DFT results

PET-OMat-S (machine-learned potential) run on CrNi3 [#59] finished: minimum optical phonon frequency ω_min at the Γ point (imaginary modes negative) = 141.9 cm^-1
PET-MAD-S 1.6 (machine-learned potential) run on KCuS [#63] finished: minimum optical phonon frequency ω_min at the Γ point (imaginary modes negative) = 63.45 cm^-1
SevenNet-l3i5 (machine-learned potential) run on FePt6Cd [#123] finished: minimum optical phonon frequency ω_min at the Γ point (imaginary modes negative) = 79.97 cm^-1
PET-OMat-S (machine-learned potential) run on Mn3FePd4 [#10] finished: minimum optical phonon frequency ω_min at the Γ point (imaginary modes negative) = 39.54 cm^-1
MACE-MPA-0 (machine-learned potential) run on Au4NiGa [#65] finished: minimum optical phonon frequency ω_min at the Γ point (imaginary modes negative) = 50.91 cm^-1
PET-MAD-S 1.6+D3(BJ) (machine-learned potential) run on AlB4N5 [#119] finished: minimum optical phonon frequency ω_min at the Γ point (imaginary modes negative) = 263.6 cm^-1
PBEsol run on Sb2GaPAs2 [#44], fixed In2GaPAs2 cell finished: minimum optical phonon frequency ω_min at the Γ point (imaginary modes negative) = -43.51 cm^-1
PBEsol run on TaCoIrNi [#47] finished: minimum optical phonon frequency ω_min at the Γ point (imaginary modes negative) = 127.0 cm^-1
HSE06+D3(BJ) run on C10H16N4O4 [#14], at 1 gigapascals finished: minimum optical phonon frequency ω_min at the Γ point (imaginary modes negative) = 24.49 cm^-1
EAM (force field) run on Mo7Pt [#123] finished: minimum optical phonon frequency ω_min at the Γ point (imaginary modes negative) = 114.5 cm^-1
EAM (force field) run on TiAu3 [#59] finished: minimum optical phonon frequency ω_min at the Γ point (imaginary modes negative) = 47.86 cm^-1
MACE-MPA-0+D3(BJ) (machine-learned potential) run on MgHgS2 [#156] finished: minimum optical phonon frequency ω_min at the Γ point (imaginary modes negative) = 47.48 cm^-1
PET-OMat-S (machine-learned potential) run on MgPd4Pt4 [I4/mmm] finished: minimum optical phonon frequency ω_min at the Γ point (imaginary modes negative) = 91.93 cm^-1
SevenNet-l3i5 (machine-learned potential) run on CuZnTe2 [#156] finished: minimum optical phonon frequency ω_min at the Γ point (imaginary modes negative) = 30.18 cm^-1
HISS run on BaAgZn2 [#166] finished: minimum optical phonon frequency ω_min at the Γ point (imaginary modes negative) = 47.28 cm^-1
PET-OMat-S (machine-learned potential) run on Nb4W2Mo3 [#164] finished: minimum optical phonon frequency ω_min at the Γ point (imaginary modes negative) = 106.8 cm^-1